First-principles data

TPSSh run on Al8AsN4P3 (space group Cm), uniaxial ε_[010] = +2.25%, ε⊥ = 0 finished: calculated min. direct gap = 0.706 eV